Compound  Space group  Case  Functional  Remark  Formation energy [eV]
orthorhombic ordered Sr0.25Ca0.75Ag  Pmm2, no. 25  neutral V_{Sr} defect, pure-element reservoirs, 32-atom supercell  r2SCAN  -  1.99
monoclinic BaO4SiSr  P21/m, no. 11  neutral V_{Sr} defect, pure-element reservoirs, 28-atom supercell  HSE06  doubtful: it includes the strain energy of another functional's geometry  9.38
monoclinic Nb8Ta3  C2/m, no. 12  neutral Ta_{Nb} defect (next to 3 Nb and 5 Ta), 33-atom host supercell, Ta-rich regime  r2SCAN  -  0.01
tetragonal LiO4RbW  I-4, no. 82  neutral V_{O} defect, pure-element reservoirs, 28-atom supercell  r2SCAN  -  5.16
rhombohedral BaRh2Zn  R3m, no. 160  neutral Rh_{Zn} defect, pure-element reservoirs, 32-atom supercell  HSE06  doubtful: it includes the strain energy of another functional's geometry  0.94
SrAgIn2  Cmcm  neutral Sr vacancy, 32-atom cell, from the pure elements  PBEsol  -  2.36
Hf2Se2Te4Ti  -  neutral V_{Te} defect (next to 1 Hf and 2 Ti) in a sheet, pure-element reservoirs, 27-atom supercell  LDA  doubtful: it includes the strain energy of another functional's geometry  1.86
TaW3S3Se5  Pm  neutral Se-on-S antisite (site 1 of 3), 24-atom cell, from the pure elements  r²SCAN-L  doubtful: it includes the strain energy of another functional's geometry  0.55
Zr4AsN2S  P-6m2  neutral Zr vacancy (site 1 of 2), 32-atom cell, from the pure elements  PBEsol  -  2.48
SrCa11  P4/mmm  neutral Ca vacancy (site 3 of 5), 24-atom cell, Sr-rich  r2SCAN  -  1.34
monoclinic GeO5Sn3  P21, no. 4  neutral V_{Sn} defect (site 3 of 3), pure-element reservoirs, 36-atom supercell  MACE-MPA-0 (machine-learned potential)  -  1.77
monoclinic Ga2InP2Sb  Cm, no. 8  neutral V_{P} defect (next to 2 Ga and 2 In), pure-element reservoirs, 36-atom supercell  LDA  doubtful: it includes the strain energy of another functional's geometry  2.73
hexagonal C2GeNb4Sb  P-6m2, no. 187  neutral V_{C} defect, pure-element reservoirs, 32-atom supercell  r²SCAN+SOC  doubtful: it includes the strain energy of another functional's geometry  2.16
CdZn3O4  Pm  neutral Cd vacancy (site 1 of 2), 32-atom cell, from the pure elements  PBEsol  -  4.55
monoclinic N2NiS2  C2/m, no. 12  neutral V_{Ni} defect, pure-element reservoirs, 35-atom supercell  PET-OMat-S (machine-learned potential)  doubtful: it includes the strain energy of another functional's geometry  2.58
cubic AgPd2Se4  Fd-3m, no. 227  neutral V_{Se} defect, pure-element reservoirs, 56-atom supercell  r2SCAN  doubtful  1.24
orthorhombic Ge11Sn  C222, no. 21  neutral Ge_{i} defect, 24-atom host supercell, Sn-rich regime  HSE06  doubtful: it includes the strain energy of another functional's geometry  3.97
tetragonal Cu2Ge4HfTi  P4mm, no. 99  neutral Cu_{Ti} defect, pure-element reservoirs, 32-atom supercell  HSE06  doubtful: it includes the strain energy of another functional's geometry  3.06
angelellite (Fe4As2O11)  P-1  neutral Fe vacancy (site 2 of 2), 34-atom cell, from the pure elements  HSE06  not the ground state  8.75
tetragonal Al5Mn2Y  I4/mmm, no. 139  neutral Y_{Al} defect (12-fold site), pure-element reservoirs, 32-atom supercell  MACE-MPA-0 (machine-learned potential)  -  1.11
NaCuZr2F11  P-1  neutral F vacancy (site 5 of 6), 30-atom cell, from the pure elements  PBEsol  doubtful  3.86
orthorhombic Cr5V3  Cmmm, no. 65  neutral v_{Cr} defect (site 1 of 3), 32-atom host supercell, V-rich regime  N12  doubtful: it includes the strain energy of another functional's geometry  3.95
NaAcFeH6  P3m1  neutral H vacancy (site 2 of 2), 27-atom cell, from the pure elements  SevenNet-0 (machine-learned potential)  -  0.84
hexagonal Al3CoCuHf3Rh  P-6, no. 174  neutral Rh_{Al} defect, pure-element reservoirs, 27-atom supercell  HSE06  doubtful: it includes the strain energy of another functional's geometry  -0.03